| Compound | Space group | Theory | Result |
|---|---|---|---|
| Hf2CBi2 | R-3m | r2SCAN+rVV10 | B$_0$ 62 GPa |
| In$_4$GeSe$_4$ | Pa$\bar{3}$ | r2SCAN+rVV10 | volume 27.6 Å^3/atom |